At the r²SCAN+rVV10 level, Zr2InB [R-3m] shows an electronic density of states near the Fermi level (within about 0.2 eV) of 0.528 states/eV per atom and an average band velocity magnitude at EF of 4.619 10⁵ m/s. According to PBEsol+SOC, NpOSe [P4/nmm] (under uniaxial strain of +2.4% in the [100] direction) (remark: doubtful) has an electronic density of states near the Fermi level (within about 0.2 eV) of 1.513 states/eV per atom. According to PBEsol, CeZrSbO6 [P312] has an electronic density of states near the Fermi level (within about 0.2 eV) of 0.644 states/eV per atom, a spin polarization ratio near the Fermi energy of 78.33 % and a maximum spin magnetic moment on a single atom of 0.806 Bohr magnetons. At the PBEsol level, FePt2Ni [P4/mmm] (under uniaxial strain of -0.5% in the [100] direction) shows an electronic density of states near the Fermi level (within about 0.2 eV) of 0.927 states/eV per atom, a spin polarization ratio near the Fermi energy of -55.13 %, a maximum spin magnetic moment on a single atom of 3.106 Bohr magnetons, an E_strain of 0.232 meV per atom and a σ (uniaxial, tension positive) of -1.040 GPa. At the HSE06 level, Rh2B3 [P63/mmc] shows an electronic density of states near the Fermi level (within about 0.2 eV) of 0.312 states/eV per atom, a modulus of rigidity (Hill average) of 94.25 GPa, a Hill-averaged Young's modulus of 254.5 GPa, an elastic stiffness coefficient c11 of 331.4 GPa, an elastic stiffness coefficient c12 of 224.2 GPa and an elastic stiffness coefficient c13 of 225.3 GPa. At the HLE17 level, In2NAs [P3m1] shows an electronic density of states near the Fermi level (within about 0.2 eV) of 0.256 states/eV per atom. At the BLYP level, IrNi4 [Immm] shows an electronic density of states near the Fermi level (within about 0.2 eV) of 1.672 states/eV per atom, a spin polarization ratio near the Fermi energy of -25.15 % and a maximum spin magnetic moment on a single atom of 0.574 Bohr magnetons. At the PBEsol level, Pd6AuAl2 [Fmmm] shows an electronic density of states near the Fermi level (within about 0.2 eV) of 0.398 states/eV per atom, a modulus of rigidity (Hill average) of 49.99 GPa, a Hill-averaged Young's modulus of 137.5 GPa, a ν_VRH of 0.375, a polycrystalline longitudinal elastic wave velocity vl of 4.721 km/s and a transverse wave speed cT in a polycrystalline solid of 2.108 km/s. According to rev-vdW-DF2, TiMo2S6 [Cm] has an electronic density of states near the Fermi level (within about 0.2 eV) of 0.416 states/eV per atom. According to LDA, Ni5GeS2 [I4/mmm] has an electronic density of states near the Fermi level (within about 0.2 eV) of 0.614 states/eV per atom. According to PBEsol, WIr2 [C2/m] has an electronic density of states near the Fermi level (within about 0.2 eV) of 0.781 states/eV per atom. According to PBEsol, GdCdGa [P63/mmc] has an electronic density of states near the Fermi level (within about 0.2 eV) of 0.541 states/eV per atom, a spin polarization ratio near the Fermi energy of -22.78 % and a maximum spin magnetic moment on a single atom of 6.905 Bohr magnetons.